Simulation summary

* Ba2NaAuO4 (space group #123): PBEsol density 7.080 g/cm³, mean distance to the nearest neighbour 2.238 Å, lattice constant a 6.012 Å, lattice constant c 3.625 Å, mean distance from the Na site to its 2 nearest neighbours 2.237 Å